At the ωB97M-V//r²SCAN+rVV10 level, the reaction Zr(OCH3)4* → Zr(OCH3)4(g) at the added Zr atom (originally bonded to 6 F) on β-ZrF4(100) with one added ZrF4 unit (1.54 nm² cell) (remark: not checked against measurements) shows a desorption energy of the etch product of 3.39 eV.